First-principles data

With HSE06, we obtain for cubic TbCu4In intermetallic in F-43m a 300 K conductivity-to-relaxation-time ratio (undoped) of 13 ×10¹⁸ per Ω m s, a 600 K conductivity-to-relaxation-time ratio (undoped) of 19 ×10¹⁸ per Ω m s and a 900 K conductivity-to-relaxation-time ratio (undoped) of 28 ×10¹⁸ per Ω m s.

With r2SCAN + SOC, we obtain for rhombohedral barium bismuthate (remark: The undoped crystal's own electrons and holes change the coefficient by 10 μV/K or more up to 10¹⁸ per cm³ at 300 K, up to 10²⁰ at 600 K and up to 10²⁰ at 900 K, and the second set's often at heavier doping and lower temperature too. Those values, of which some even have their sign reversed, hang on the gap, and on giving electrons and holes the same relaxation time. r2SCAN usually makes a gap too narrow. HSE06 gives these bands a gap of 0.67 eV) an a-axis electrical conductivity per relaxation time σ/τ of the undoped material at 300 K of 0.029 ×10¹⁸ per Ω m s, an a-axis electrical conductivity per relaxation time σ/τ of the undoped material at 600 K of 1.2 ×10¹⁸ per Ω m s, an a-axis electrical conductivity per relaxation time σ/τ of the undoped material at 900 K of 4.6 ×10¹⁸ per Ω m s, an undoped electrical conductivity over relaxation time along the c axis at 300 K of 0.023 ×10¹⁸ per Ω m s, an undoped electrical conductivity over relaxation time along the c axis at 600 K of 0.91 ×10¹⁸ per Ω m s and an undoped electrical conductivity over relaxation time along the c axis at 900 K of 3.7 ×10¹⁸ per Ω m s.

Calculations on monoclinic KAu(SO4)2 in C2/c with r2SCAN + SOC (remark: The holes are so heavy that they may hop rather than move in bands, which the calculation assumes) yield a 900 K conductivity-to-relaxation-time ratio (undoped) of 4.7e-05 ×10¹⁸ per Ω m s.

Calculations on half-Heusler DyNiSb with HSE06 yield a 300 K conductivity-to-relaxation-time ratio (undoped) of 0.00091 ×10¹⁸ per Ω m s, a 600 K conductivity-to-relaxation-time ratio (undoped) of 0.18 ×10¹⁸ per Ω m s and a 900 K conductivity-to-relaxation-time ratio (undoped) of 1.3 ×10¹⁸ per Ω m s.

With HSE06 + SOC, we obtain for monoclinic Ag2GeS3 in Cc a σ/τ in the direction of maximum conductivity at zero doping and T = 900 K of 0.00076 ×10¹⁸ per Ω m s, a second-highest principal conductivity over scattering time at 900 K without doping of 0.00055 ×10¹⁸ per Ω m s and a σ/τ (no doping, third principal direction, T = 900 K) of 0.00050 ×10¹⁸ per Ω m s.

With r2SCAN + SOC, we obtain for orthorhombic barium niobium oxide (BaNb2O4) in Pbcm (remark: The undoped crystal's own electrons and holes change the coefficient by 10 μV/K or more up to 10¹⁸ per cm³ at 900 K, and the second set's often at heavier doping and lower temperature too. Those values hang on the gap, and on giving electrons and holes the same relaxation time. r2SCAN usually makes a gap too narrow. HSE06 gives these bands a gap of 1.46 eV) a 600 K conductivity-to-relaxation-time ratio (undoped) of 0.00076 ×10¹⁸ per Ω m s and a 900 K conductivity-to-relaxation-time ratio (undoped) of 0.028 ×10¹⁸ per Ω m s.

Calculations on monoclinic molybdenum ditelluride (MoTe2) in P21/m with r2SCAN + SOC (remark: The undoped crystal's own electrons and holes change the coefficient by 10 μV/K or more up to 10²⁰ per cm³ at 300 K, up to 10²¹ at 600 K and up to 10²¹ at 900 K, and the second set's often at heavier doping and lower temperature too. Those values, of which some even have their sign reversed, hang on the overlap, and on giving electrons and holes the same relaxation time. r2SCAN can close a real gap. HSE06 gives these bands no gap) yield a σ/τ (no doping, third principal direction, T = 300 K) of 6.5 ×10¹⁸ per Ω m s, a σ/τ (no doping, third principal direction, T = 600 K) of 8.0 ×10¹⁸ per Ω m s and a σ/τ (no doping, third principal direction, T = 900 K) of 9.4 ×10¹⁸ per Ω m s.

Calculations on Ag4TeO5 in I4/m with r2SCAN + SOC (remark: The undoped crystal's own electrons and holes change the coefficient by 10 μV/K or more up to 10¹⁹ per cm³ at 300 K, up to 10²¹ at 600 K and up to 10²¹ at 900 K, and the second set's often at heavier doping and lower temperature too. Those values, of which some even have their sign reversed, hang on the gap, and on giving electrons and holes the same relaxation time. r2SCAN usually makes a gap too narrow. HSE06 gives these bands a gap of 0.86 eV) yield a 300 K conductivity-to-relaxation-time ratio (undoped) of 0.25 ×10¹⁸ per Ω m s, a 600 K conductivity-to-relaxation-time ratio (undoped) of 2.1 ×10¹⁸ per Ω m s and a 900 K conductivity-to-relaxation-time ratio (undoped) of 5.2 ×10¹⁸ per Ω m s.

Calculations on Cd3O2S in Cc with r2SCAN + SOC (remark: The undoped crystal's own electrons and holes change the coefficient by 10 μV/K or more up to 10¹⁹ per cm³ at 600 K and up to 10²⁰ at 900 K, and the second set's often at heavier doping and lower temperature too. Those values, of which some even have their sign reversed, hang on the gap, and on giving electrons and holes the same relaxation time. r2SCAN usually makes a gap too narrow. HSE06 gives these bands a gap of 1.14 eV) yield a σ/τ (no doping, third principal direction, T = 300 K) of 0.00048 ×10¹⁸ per Ω m s, a σ/τ (no doping, third principal direction, T = 600 K) of 0.088 ×10¹⁸ per Ω m s and a σ/τ (no doping, third principal direction, T = 900 K) of 0.61 ×10¹⁸ per Ω m s.

With r2SCAN + SOC, we obtain for monoclinic Cu2HgGeTe2Se2 in C2 (remark: The undoped crystal's own electrons and holes change the coefficient by 10 μV/K or more up to 10¹⁹ per cm³ at 300 K, up to 10²⁰ at 600 K and up to 10²⁰ at 900 K, and the second set's often at heavier doping and lower temperature too. Those values, of which some even have their sign reversed, hang on the overlap, and on giving electrons and holes the same relaxation time. r2SCAN can close a real gap. HSE06 gives these bands a gap of 0.34 eV) a σ/τ in the direction of maximum conductivity at zero doping and T = 300 K of 1.7 ×10¹⁸ per Ω m s, a σ/τ in the direction of maximum conductivity at zero doping and T = 600 K of 4.2 ×10¹⁸ per Ω m s, a σ/τ in the direction of maximum conductivity at zero doping and T = 900 K of 7.7 ×10¹⁸ per Ω m s, a second-highest principal conductivity over scattering time at 300 K without doping of 1.6 ×10¹⁸ per Ω m s, a second-highest principal conductivity over scattering time at 600 K without doping of 4.2 ×10¹⁸ per Ω m s and a second-highest principal conductivity over scattering time at 900 K without doping of 7.6 ×10¹⁸ per Ω m s.

Calculations on Cd2SnSiAs4 in I-4 with HSE06 + SOC yield an a-axis electrical conductivity per relaxation time σ/τ of the undoped material at 600 K of 0.00057 ×10¹⁸ per Ω m s, an a-axis electrical conductivity per relaxation time σ/τ of the undoped material at 900 K of 0.020 ×10¹⁸ per Ω m s, an undoped electrical conductivity over relaxation time along the c axis at 600 K of 0.00057 ×10¹⁸ per Ω m s and an undoped electrical conductivity over relaxation time along the c axis at 900 K of 0.020 ×10¹⁸ per Ω m s.

With HSE06 + SOC, we obtain for MgHg3Te4 in I-42m an a-axis electrical conductivity per relaxation time σ/τ of the undoped material at 300 K of 3.7e-05 ×10¹⁸ per Ω m s, an a-axis electrical conductivity per relaxation time σ/τ of the undoped material at 600 K of 0.018 ×10¹⁸ per Ω m s, an a-axis electrical conductivity per relaxation time σ/τ of the undoped material at 900 K of 0.17 ×10¹⁸ per Ω m s, an undoped electrical conductivity over relaxation time along the c axis at 300 K of 3.6e-05 ×10¹⁸ per Ω m s, an undoped electrical conductivity over relaxation time along the c axis at 600 K of 0.017 ×10¹⁸ per Ω m s and an undoped electrical conductivity over relaxation time along the c axis at 900 K of 0.16 ×10¹⁸ per Ω m s.